Computed values

## cesium tetrachloroplatinate in No. 123
HSE06 results
calculated largest energy gap near the Fermi level: 3.675 eV
calculated gap between the highest occupied and lowest unoccupied levels: 3.675 eV

## CsRbK2Cl4 in No. 10, V_K (q = 0) (site 2 of 2), 32-atom cell
HSE06 results
calculated largest energy gap near the Fermi level: 5.996 eV
calculated gap between the highest occupied and lowest unoccupied levels: 0.000 eV
total spin magnetic moment of the cell: 1 Bohr magnetons
maximum local spin moment: 0.173 Bohr magnetons